Ge1 O4 Ti1 (space group C2221); GGA-PBEsol; cell volume per atom: 21 A^3/atom
LaAg2Pt3 (space group Cmmm); r²SCAN+SOC; cell volume per atom: 20 A^3/atom
As4 B1 In3 (space group Pmm2); r²SCAN; cell volume per atom: 24 A^3/atom
Ag1 Hg1 Li1 Se3 Si1 Te1 (space group P1); N12; cell volume per atom: 26 A^3/atom
Ta3In intermetallic (space group Cmmm); r²SCAN; cell volume per atom: 19 A^3/atom
Ti4AuSiN2 (space group P-6m2); PET-OMat-S (machine-learned potential); cell volume per atom: 13 A^3/atom
B5 Ga2 N6 P1 (space group R3m); r²SCAN+SOC; cell volume per atom: 8 A^3/atom
CaNi2PtAl2 (space group Cmmm); LDA; cell volume per atom: 15 A^3/atom
Cl5 Cs2 Ge1 I1 (space group I4mm), biaxial ε∥ = -0.75%, (110) plane; r²SCAN; cell volume per atom: 33 A^3/atom
beryllium magnesium oxide BeMg3O4 (space group I-42m); r²SCAN; cell volume per atom: 10 A^3/atom
CaPdAuGa2 intermetallic (space group I-4m2); GGA-PBEsol; cell volume per atom: 19 A^3/atom
LiHfPtIn (space group F-43m); WC; cell volume per atom: 17 A^3/atom
calcium aluminum tantalum oxide Ca2AlTaO6 (space group Fm-3m); LDA; cell volume per atom: 11 A^3/atom
tungsten ruthenium silicide WRu2Si (space group P4/mmm); BEEF-vdW; cell volume per atom: 14 A^3/atom
MgBi2O6 (space group P42/mnm), +0.5% biaxial strain in the (001) plane; PET-OMat-S (machine-learned potential); cell volume per atom: 14 A^3/atom
magnesium lutetium oxide MgLu3O (space group Pm-3m); LDA; cell volume per atom: 19 A^3/atom